Computed values

[r2SCAN+rVV10] Na4La3ScTe8 (R-3m): band centre from the valence band top (filled shells, Te 5s) = -9.91 eV, electrons per atom (filled shells, Te 5p) = 4.8, band centre from the valence band top (filled shells, Te 5p) = -1.50 eV
[r2SCAN+rVV10] monoclinic K2Np2VS6 (No. 12): band centre from the valence band top (filled shells, V 3d) = -1.21 eV, electrons per atom (filled shells, S 3p) = 4.7, band centre from the valence band top (filled shells, S 3p) = -2.92 eV
[r2SCAN+rVV10] K2PbSnTe4 (I-42m): band centre from the valence band top (filled shells, Sn 5s) = -8.01 eV, electrons per atom (filled shells, Sn 5p) = 2.3, electrons per atom (filled shells, Te 5s) = 1.8, band centre from the valence band top (filled shells, Te 5s) = -10.74 eV, electrons per atom (filled shells, Te 5p) = 4.6, band centre from the valence band top (filled shells, Te 5p) = -2.09 eV
[r2SCAN+rVV10] RbLaSnSe3 (P21/m): band centre from the valence band top (filled shells, Sn 5s) = -6.05 eV, electrons per atom (filled shells, Sn 5p) = 2.0, electrons per atom (filled shells, Se 4p) = 4.7, band centre from the valence band top (filled shells, Se 4p) = -2.02 eV
[r2SCAN+rVV10] Ba2InAsSe5 (Cmc21): band centre from the valence band top (filled shells, As 4s) = -9.90 eV, electrons per atom (filled shells, As 4p) = 2.7, electrons per atom (filled shells, Se 4p) = 4.9, band centre from the valence band top (filled shells, Se 4p) = -1.79 eV
[r2SCAN+rVV10] triclinic C10H24Br6Ga2P2 (No. 2): band centre from the valence band top (filled shells, H 1s) = -4.77 eV, electrons per atom (filled shells, Br 4p) = 5.4, band centre from the valence band top (filled shells, Br 4p) = -1.09 eV
[r2SCAN+rVV10] triclinic WTeSe3Br (No. 2): band centre from the valence band top (filled shells, Se 4p) = -3.12 eV, electrons per atom (filled shells, Br 4p) = 5.4, band centre from the valence band top (filled shells, Br 4p) = -1.89 eV
[r2SCAN+rVV10] tetragonal AgInBr4 (No. 112): band centre from the valence band top (filled shells, Br 4p) = -1.90 eV
[r2SCAN+rVV10] hexagonal NaBa4Ge3S10Cl (No. 173): band centre from the valence band top (filled shells, S 3p) = -1.98 eV, electrons per atom (filled shells, Cl 3p) = 5.8, band centre from the valence band top (filled shells, Cl 3p) = -3.03 eV
[r2SCAN+rVV10] monoclinic Rb3ScPu2Te6 (No. 12): band centre from the valence band top (filled shells, Pu 5f) = -0.79 eV, electrons per atom (filled shells, Te 5s) = 1.7, band centre from the valence band top (filled shells, Te 5s) = -10.36 eV, electrons per atom (filled shells, Te 5p) = 4.7, band centre from the valence band top (filled shells, Te 5p) = -2.00 eV
[r2SCAN+rVV10] monoclinic LiAlTeSe (No. 9): band centre from the valence band top (filled shells, Se 4p) = -2.23 eV
[r2SCAN+rVV10] monoclinic K3Mg2PaSe6 (No. 12): band centre from the valence band top (filled shells, Se 4p) = -1.35 eV
[r2SCAN+rVV10] defect chalcopyrite ZnGa2Te4 (No. 82): band centre from the valence band top (filled shells, Te 5s) = -10.97 eV, electrons per atom (filled shells, Te 5p) = 4.4, band centre from the valence band top (filled shells, Te 5p) = -2.44 eV
[r2SCAN] monoclinic CuAlTeS (No. 9): band centre from the valence band top (filled shells, Te 5p) = -3.09 eV, electrons per atom (filled shells, S 3p) = 4.8, band centre from the valence band top (filled shells, S 3p) = -4.57 eV
[r2SCAN+rVV10] rhombohedral CsK2LaBr6 (No. 146): band centre from the valence band top (filled shells, La 4f) = -0.41 eV, electrons per atom (filled shells, Br 4p) = 5.6, band centre from the valence band top (filled shells, Br 4p) = -0.68 eV
[r2SCAN+U+rVV10] tetragonal Cs2WBr2Cl4 (No. 139): band centre from the valence band top (filled shells, Cl 3p) = -2.60 eV
[r2SCAN+rVV10] Cs5SbSe4Cl2 (Amm2): band centre from the valence band top (filled shells, Se 4p) = -1.06 eV, electrons per atom (filled shells, Cl 3p) = 5.8, band centre from the valence band top (filled shells, Cl 3p) = -2.17 eV
[r2SCAN+rVV10] orthorhombic Bi2CuInSe5 (No. 36): band centre from the valence band top (filled shells, In 5s) = -6.44 eV, electrons per atom (filled shells, In 5p) = 1.6, electrons per atom (filled shells, Se 4p) = 4.6, band centre from the valence band top (filled shells, Se 4p) = -3.14 eV
[r2SCAN+rVV10] orthorhombic Rb2GeSb2 (No. 72): band centre from the valence band top (filled shells, Sb 5s) = -8.51 eV, electrons per atom (filled shells, Sb 5p) = 3.9, band centre from the valence band top (filled shells, Sb 5p) = -1.68 eV
[r2SCAN+rVV10] monoclinic K3NaPa2Te6 (No. 12): band centre from the valence band top (filled shells, Te 5s) = -10.65 eV, electrons per atom (filled shells, Te 5p) = 4.7, band centre from the valence band top (filled shells, Te 5p) = -2.23 eV
[r2SCAN+rVV10] orthorhombic LaMnInSe3 (No. 63): band centre from the valence band top (filled shells, In 5s) = -2.94 eV, electrons per atom (filled shells, In 5p) = 1.0, electrons per atom (filled shells, Se 4p) = 4.7, band centre from the valence band top (filled shells, Se 4p) = -2.37 eV
[r2SCAN+U+rVV10] monoclinic MnGeI4 (No. 12): band centre from the valence band top (filled shells, I 5p) = -2.20 eV
[r2SCAN+rVV10] monoclinic Rb3GaS3 (No. 12): band centre from the valence band top (filled shells, S 3p) = -1.03 eV
[r2SCAN+rVV10] RbK2LaCl6 (R3): band centre from the valence band top (filled shells, La 4f) = -0.36 eV, electrons per atom (filled shells, Cl 3p) = 5.6, band centre from the valence band top (filled shells, Cl 3p) = -0.59 eV
[r2SCAN+rVV10] monoclinic Tl3La2PuTe6 (No. 12): band centre from the valence band top (filled shells, Te 5p) = -2.01 eV
[r2SCAN+U] trigonal LiAgNpBr6 (No. 163): band centre from the valence band top (filled shells, Br 4p) = -1.82 eV
[r2SCAN+rVV10] orthorhombic LaAuSe2 (No. 57): band centre from the valence band top (filled shells, Se 4p) = -2.57 eV
[r2SCAN+rVV10] orthorhombic SrSnTeSe (No. 25): band centre from the valence band top (filled shells, Te 5p) = -2.45 eV, electrons per atom (filled shells, Se 4p) = 4.8, band centre from the valence band top (filled shells, Se 4p) = -2.67 eV
[r2SCAN+rVV10] Ac2Te2S (Cmc21): band centre from the valence band top (filled shells, Te 5p) = -1.39 eV, electrons per atom (filled shells, S 3p) = 4.6, band centre from the valence band top (filled shells, S 3p) = -2.07 eV
[r2SCAN+rVV10] trigonal CePdI6 (No. 162): band centre from the valence band top (filled shells, I 5p) = -2.04 eV
[r2SCAN+rVV10] monoclinic Rb2GeTeSe2 (No. 12): band centre from the valence band top (filled shells, Te 5s) = -9.76 eV, electrons per atom (filled shells, Te 5p) = 4.7, band centre from the valence band top (filled shells, Te 5p) = -0.99 eV, electrons per atom (filled shells, Se 4p) = 4.7, band centre from the valence band top (filled shells, Se 4p) = -1.87 eV
[r2SCAN+rVV10] monoclinic CsMgInAs2 (No. 12): band centre from the valence band top (filled shells, As 4s) = -9.89 eV, electrons per atom (filled shells, As 4p) = 4.3, band centre from the valence band top (filled shells, As 4p) = -1.66 eV